| crystal | space group | case | theory | remark | result |
|---|---|---|---|---|---|
| SrPtO3 | P6_3mc | - | DFT-r2SCAN | - | ΔH_f -1.7 eV atom⁻¹ |
| Hg2CdTe2S(010) | Cmc2_1 | - | r²SCAN+rVV10 | - | γ_surf 0.3 J m⁻² |
| Be3As2 | P-3m1 | - | r²SCANh | - | ΔH_f 0.0 eV atom⁻¹ |
| Na13Cd3(122) | Amm2 | - | r²SCAN+rVV10 | - | γ_surf 0.3 J m⁻² |
| MnPdO4 | P2_1/c | - | DFT-r2SCAN | - | net magnetic moment μ 0.0 Bohr magnetons per atom |
| CuFe2Ti3(PO4)6 | P1 | - | r²SCAN+U | the magnetic order is undecided | maximum magnetic moment on an individual atom 3.54 Bohr magnetons; magnetic polarization J 0.19 T; FM stabilisation energy against the most favourable competing order 0.0 meV per magnetic atom |
| Ca5Rh2(111) | C2/c | - | DFT-r2SCAN | - | WF 2.7 eV |
| Ir3Au | R-3m | - | DFT-r2SCAN | - | shear elastic modulus 123 GPa; Young's modulus 325 GPa |
| Ag2PbO2 | C2/c | - | DFT-HSE06 | - | calculated direct gap E_g^dir 2.65 eV |
| GePN3 | P2_1 | - | DFT-HSE06 | - | mean atomic volume 12 Å3/atom |
| AlB2-type ThSi2(10-11) | - | - | DFT-r2SCAN | - | WF 3.8 eV |
| PdCd6(101) | Cmcm | - | DFT-r2SCAN | - | γ_surf 0.8 J m⁻² |
| 3R-NbSe2 | R3m | - | DFT-r2SCAN | - | transport spin polarisation P_t (negative for minority spin) 0.00 %; lowest intraband plasma frequency over all polarization directions 0.98 eV; largest principal plasma frequency 3.32 eV; ρ_0λ 17.6 10⁻¹⁶ Ω m²; product of bulk resistivity and mean free path along the most favourable axis 12.1 10⁻¹⁶ Ω m²; ρ_0λ along the worst transport axis 177.8 10⁻¹⁶ Ω m² |
| Ni2NbGa(0001) | P6_3/mmc | - | DFT-r2SCAN | - | γ_surf 2.5 J m⁻² |
| Sc2NiGaSi5 | Amm2 | - | r²SCAN with the coupling to phonons | - | Sommerfeld coefficient γ (r2SCAN, SOC-corrected where applicable) 11.78 mJ/(mol K²) |
| Mg2CdSeS2 | Cmc21 | - | AMSET without the carriers' screening of phonons (r²SCAN's bands fitted to HSE06's, with spin-orbit coupling) | - | polar optical phonon (POP) fraction of intrinsic hole scattering at 900 K 91 %; AMSET p-type PF_best/PF_worst at 900 K and the optimal doping for the best axis 2.6; maximum p-type power factor along the best axis at 900 K from AMSET 4.9 μW/(cm K²); AMSET-predicted p-type electrical conductivity at a carrier density of 10¹⁹ cm⁻³ and T = 900 K 1 S/cm; AMSET-calculated mobility at 900 K for a hole concentration of 10¹⁹ cm⁻³ 1 cm2/V·s |
| perovskite LaYO3 | - | - | the Bethe-Salpeter equation for an X-ray absorption spectrum (on r²SCAN's bands) | at one of O's 2 sites | BSE-calculated cross-section σ at the first peak of the oxygen K-edge NEXAFS spectrum 2.30 Mb |
| CdZnTe2 | I-42d | (103) surface | DFT-r2SCAN | - | γ_surf 0.4 J m⁻² |
| TlPt2Se3 | P-3m1 | - | DFT-HSE06 | - | calculated direct gap E_g^dir 1.12 eV; calculated band gap with SOC 0.91 eV |
| C2Cl4F2 | Pnma | element: C, site: C2 | the Bethe-Salpeter equation for an X-ray absorption spectrum (on r²SCAN's bands) | at one of C's 2 sites | BSE-calculated cross-section σ at the first peak of the carbon K-edge NEXAFS spectrum 6.30 Mb |
| Mn5Fe5Ga2 | C2/m | - | DFT-r2SCAN | - | shear elastic modulus 55 GPa; Young's modulus 144 GPa |
| PtSnO4 | P2/m | temperature: 300 | DFT-r2SCAN | - | largest eigenvalue of κ_lat (r2SCAN, phonon BTE, T = 300 K) 43.26 W/(m K); κ_L (avg., isotopically pure, 300 K, r2SCAN-BTE) 29.22 W/(m K); four-phonon (4ph) share of scattering among the phonons responsible for heat transport at 300 K from the Peierls–Boltzmann equation in r2SCAN 16.7 %; phonon MFP at 50% of cumulative κ_L at 300 K from the Boltzmann transport equation with r2SCAN 55.8 nm; r2SCAN phonon thermal conductivity in the a direction at 300 K from Boltzmann transport theory 20.33 W/(m K); lattice thermal conductivity along the b axis at 300 K (BTE, r2SCAN) 43.26 W/(m K) |
| Li4Ni3Fe(PO4)4 | Pm | start: r²SCAN+U | spin-polarised G₀W₀@r²SCAN+U (with r²SCAN+U's spin-orbit coupling added) | - | energy of the lowest empty d state above the CBM (G0W0 on r2SCAN+U, with SOC) 0.00 eV |
| pyrite-type ZnSe2 | - | - | HSEsol | - | net magnetic moment μ 0.0 Bohr magnetons per atom |